Simulation summary

With r2SCAN meta-GGA, we obtain for an Al-on-Zn substitution in schafarzikite-type ZnSb2O4 (1 of 4 replaced) a calculated width of the largest electronic gap close to E_F of 2.344 eV and a calculated energy of the lowest unoccupied state relative to the highest occupied state of 0.000 eV.
With MACE-MPA-0 (machine-learned potential), we obtain for Ni12Ge2AlSi in I4/mmm a transverse sound velocity v_t of the polycrystalline aggregate of 3.100 km s⁻¹ and a Debye temperature Θ_D from the average sound velocity of 460.9 K.
With PW91, we obtain for TiNbAl6 in C2/m an average DOS within approximately ±0.4 eV of the Fermi level of 0.327 states/eV per atom.
With r2SCAN meta-GGA, we obtain for MgZnHf4N6I2 in I4/mmm an average volume per atom of 15 A^3/atom.